monoclinic CdPb2SnTe3S (Pm, No. 6) was studied in PET-MAD-S 1.6 (machine-learned potential), where its bulk modulus B0 equals 35 GPa.